{"compound": "pristine TiN(100)", "system": "reaction SiMe2(NMe2)2 → C6H17N2Si* + H* (by C-H scission, on the surface's metal atoms; SiMe2(NMe2)2 = bis(dimethylamino)dimethylsilane), 1.16 nm² cell", "method": "r²SCAN+rVV10", "Bader charge of the reacting Ti atom at the transition state [e]": 1.83, "Bader charge of the reacting C atom at the transition state [e]": -1.06, "Bader charge of the reacting H atom at the transition state [e]": -0.22}
{"compound": "clean anatase TiO2(101) surface", "system": "reaction MoO2Cl2 → MoO2Cl* + Cl* (dissociative adsorption), 1.16 nm² cell", "method": "r²SCAN+rVV10", "Bader charge of the reacting Ti atom at the transition state [e]": 2.33, "Bader charge of the reacting O atom at the transition state [e]": -1.19, "Bader charge of the reacting Mo atom at the transition state [e]": 2.57, "Bader charge of the reacting Cl atom at the transition state [e]": -0.57}
{"compound": "clean C54-TiSi2(001) surface", "system": "reaction Mo(MeCp)(CO)2(NO) → O* + C8H7MoNO2* (Mo(MeCp)(CO)2(NO) = dicarbonyl(methylcyclopentadienyl)(nitrosyl)molybdenum), 1.57 nm² cell", "method": "r²SCAN+rVV10", "remark": "other bonds change too; the slab has a lower form", "Bader charge of the reacting Ti atom at the transition state [e]": 1.37, "Bader charge of the reacting Si atom at the transition state [e]": 0.27, "Bader charge of the reacting N atom at the transition state [e]": -1.23, "Bader charge of the reacting O atom at the transition state [e]": -1.13}